DFT results

r2SCAN meta-GGA predicts that Th3WN6 in Cmc2_1, #36 has an average electron effective mass of 2.10 m_0.
r2SCAN meta-GGA gives Cs2AgCdF6 in I4/mmm an average electron effective mass of 3.40 m_0.
r2SCAN meta-GGA predicts that Ca3Al2O6 in I4/mmm, #139 has an average electron effective mass of 0.76 m_0.
r²SCAN+rVV10 predicts that Cs2Si2Se5 in C2/c, #15 has an average electron effective mass of 0.79 m_0.
r2SCAN meta-GGA predicts that Ba2Pb in Pnma, #62 has an average electron effective mass of 0.31 m_0.
r²SCAN+rVV10 gives Mg2Cd3Se5 in I-4m2, #119 an average electron effective mass of 0.16 m_0.
r2SCAN meta-GGA gives BaZnGaF7 in P2_1/c, #14 an average electron effective mass of 0.53 m_0.
r2SCAN meta-GGA predicts that Ba2Sc2O5 in C2/c has an average electron effective mass of 0.68 m_0.
r2SCAN meta-GGA gives BaSrBiInO6 in P4_2/nnm, #134 an average electron effective mass of 0.35 m_0.
r²SCAN+rVV10 predicts that C3H8NO5P in P2_1/c, #14 has an average electron effective mass of 10.00 m_0.
r2SCAN meta-GGA predicts that Cs3YF6 in P2_1/c, #14 has an average electron effective mass of 0.50 m_0.
r²SCAN+rVV10 gives Rb2CuAuBr6 in I4/mmm, #139 an average electron effective mass of 0.28 m_0.
r2SCAN meta-GGA predicts that MgInRhO4 in P4_122, #91 has an average electron effective mass of 0.46 m_0.
r²SCAN+U predicts that Rb2MnP4O12 in P21/c has an average electron effective mass of 0.52 m_0.
r2SCAN meta-GGA gives delafossite-type NdCuO2 an average electron effective mass of 0.65 m_0.
r²SCAN+U gives V3O5F in Pm, #6 an average electron effective mass of 2.30 m_0.